Simulation summary

compound; symmetry; functional; remark; highest Γ-point phonon frequency [1/cm]
MoCo₂Al intermetallic; P4/mmm, No. 123; SevenNet-l3i5 (machine-learned potential); without LO-TO splitting; 312